{"formula": "TiSi2O6 (amorphous)", "case": "one Ne atom, at one cell's bottleneck, in a ring of 1 Ti, 7 Si and 8 O atoms, centred 1.75 Å from the nearest atom of the undisturbed glass, closest contact Ne to O 2.46 Å, at the transition state", "xc": "r2SCAN+rVV10", "remark": "a learned potential made the glass", "Bader charge of Ne [e]": -0.03, "largest displacement of an atom of the glass [Å]": 1.01, "strain energy of the glass [eV]": 0.15}
{"formula": "aqueous conversion of [Fe(C6H6NO6)(H2O)2] (distorted octahedral, sextet, ligand bound by 1 amine N and 3 carboxyl O) to [Fe(C6H6NO6)(H2O)3] (capped octahedral, sextet, ligand bound by 1 amine N and 3 carboxyl O)", "case": "balanced by liquid water; ligand, in any protonation state: nitrilotriacetate", "xc": "PBE0-D3(BJ)/SMD//B3LYP-D4 with no outer waters", "remark": "not checked against measurements", "standard Gibbs energy change at 25 °C [kJ/mol]": 13.6}
{"formula": "single Zr adatom on a MoSe2 monolayer", "xc": "rev-vdW-DF2", "remark": "the same calculation in r2SCAN+rVV10 missed its lab check on barriers; a closer site of lower spin may have been missed; the adatom is metastable, as it's lower once it enters or rearranges the surface", "hopping diffusion barrier in the easiest direction [eV]": 0.591}
{"formula": "Ge(001)-(2×1), bare except at the reaction site", "case": "reaction SiCl3* → SiCl2* + Cl* (decomposition of an adsorbed fragment; the group's Cl moves to a surface Ge atom that is bonded to its site, and its Si atom bonds to a surface Ge atom that is bonded to its site) at neighbouring atoms of two dimers in one row (Ge-SiCl3 and Ge-Cl), 2.56 nm² surface cell", "xc": "r2SCAN+rVV10", "remark": "this method missed its lab check on barriers; a state with two lone dangling bonds may have a lower, spin-polarized form", "activation barrier [eV]": 1.01, "reverse barrier [eV]": 0.61}
{"formula": "reaction Ru(C2H5)Cp(CO)2* → RuCp(CO)2* + C2H5* on Ru(0001) precovered with 7.5 CO per nm²", "case": "surface cell area 1.59 nm²", "xc": "harmonic transition-state theory on r2SCAN+rVV10//rev-vdW-DF2", "remark": "the same calculation in rev-vdW-DF2 missed its lab check on clean surfaces' barriers; may be too fast, as any rise to the separated fragments isn't counted", "log10 of the forward rate constant in s⁻¹ (200 °C)": 8.6, "log10 of the forward rate constant in s⁻¹ (300 °C)": 9.3, "log10 of the forward rate constant in s⁻¹ (400 °C)": 9.8, "log10 of the reaction probability per collision from the gas (300 °C, if the layer doesn't block it)": 0.0}
{"formula": "bare Ta(110) slab", "case": "C atom (bonded to 3 H and N; one of 2 alike) of intact adsorbed SiMe3(NMe2), at a coverage of 0.81/nm²", "xc": "r2SCAN ΔSCF on r2SCAN+rVV10 geometries", "remark": "its lab check passed, but had no case like this", "core-level C 1s binding energy (from the Fermi level, calibrated to one measured line) [eV]": 285.86}
{"formula": "adsorbed XeF2 on Si(111):Cl with every surface Si site bearing one Cl", "case": "not dissociated, surface concentration 0.87E14 cm-2", "xc": "r2SCAN+rVV10", "remark": "not checked against measurements; at best metastable, as a reacted form is lower in r2SCAN+rVV10", "adsorption energy (negative if bound) [eV]": -0.22}
{"formula": "rearranged form of fluorinated α-Al2O3(1-102), with terminal F and bridging F, after adsorbing 1.6 HF per nm²", "case": "reaction HF(g) → HF(surface, split or whole), 1.22 nm² cell", "xc": "RPBE//r2SCAN+rVV10", "remark": "not checked against measurements; a rebuilt layer, which a real surface needn't reach", "mean reaction energy (from zero up to this coverage) [eV]": -0.84, "mean reaction energy (from 0.8 per nm² up to this coverage) [eV]": -2.30}
{"formula": "rearranged m-ZrO2(001) slab with HCl adsorbed on the bare surface at an areal density of 8.4 nm⁻²", "case": "1.07 nm² surface cell", "xc": "rev-vdW-DF2//r2SCAN+rVV10", "remark": "a rebuilt layer, which a real surface needn't reach", "shift of the vacuum level from the unmodified surface (against the potential deep in the slab) [eV]": 0.87}
{"formula": "BN", "sg": "F-43m", "case": "C on B's site next to C on N's site, charge +1, spin 1/2, about Cs symmetry, nucleus: N with 1 C at 1.52 Å and 3 B at 1.58 to 1.60 Å, 2.43 Å from the atom with the most spin", "xc": "DD-PBE0 on HSE06 geometries", "isotropic ¹⁴N hyperfine coupling a [MHz]": 2.40, "axial ¹⁴N hyperfine coupling b (A∥ = a + 2b) [MHz]": 1.95, "quadrupole coupling eQVzz/h of ¹⁴N [MHz]": 2.87, "net spin on the atom (in its Voronoi cell) [electrons]": 0.029}
{"formula": "the reaction MoO2Br2* → MoO2Br* + Br* on Mo(321) precovered with 16.2 B per nm²", "case": "1.11 nm² cell", "xc": "harmonic transition-state theory on optB88-vdW//rev-vdW-DF2", "remark": "the same calculation in rev-vdW-DF2 missed its lab check on clean surfaces' barriers; the search may have missed a lower arrangement of the layer; may be too fast, as any rise to the separated fragments isn't counted", "log10 of the reaction probability per collision from the gas (300 °C)": 0.0}
{"formula": "monoclinic gallium oxide", "case": "Hf-Mg pair (HfGa–MgGa), charge +1, spin 1/2, on the Ga site with 6 O at a mean 2.00 Å and the Ga site with 6 O at a mean 2.00 Å, about C1 symmetry, nucleus: Hf with 6 O at 1.97 to 2.18 Å, part of the defect, 4.8 Å from the atom with the most spin", "xc": "DD-PBE0 on HSE06 geometries", "net spin on the atom (in its Voronoi cell) [electrons]": 0.000}